compound  system  theory  remark  intrinsic coercive field from max. dE/dP along the path, forward switching [MV/cm]  intrinsic Ec from the steepest slope of the path (backward) [MV/cm]
polar orthorhombic (Pca21) HfO2 with Sc on 12.5% of the cation sites and compensating vacancies on 3.12% of the O sites  (111) film at -2% biaxial strain, one quasi-random Hf28Sc4O62 cell, uniform polarization reversal with the polar and spacer layers swapping roles  r²SCAN+rVV10  this method missed its lab check; real films switch at far lower fields  16.1  7.9
w-ZnO with 8.33% S on the anion sublattice  zero stress, Zn₄₈O₄₄S₄ supercell, homogeneous polarization switching via the layered hexagonal phase  PBEsol  the same calculation in r2SCAN+rVV10 missed its lab check; real films switch at far lower fields  22.7  22.7